We ran hybrid DFT (HSE06) on SrMg₃SnN₄ in Cm, #8 (under biaxial strain of +0.75% in the (001) plane) and found that its theoretical band gap is 2.11 eV.
We ran hybrid DFT (HSE06) on Os₃RuSe₈ in R3̄, #148 and found that its theoretical band gap is 0.70 eV.
We ran DSH on Ba₃B₂Sn₃O₁₂ in P6̄2m, #189 and found that its theoretical band gap is 5.91 eV.
We ran r2SCAN+D3(BJ)-ATM+SOC on Na4H4TeSSe2 in Cm and found that its theoretical band gap is 3.24 eV.
When BaSr₂NiO₄ in C2/c, #15 is calculated with DFT (r2SCAN), the theoretical band gap is 1.12 eV.
We ran LAK on CrNiF₆ in R3̄, #148 and found that its theoretical band gap is 0.26 eV.
When BeAg₂TiS₄ in I4̄2m, #121 (-2% strain applied along the [100] axis) is calculated with WC, the theoretical band gap is 0.88 eV.
When NbAuAl in I4mm, #107 is calculated with PBEsol+DMFT, the theoretical band gap is 0.00 eV.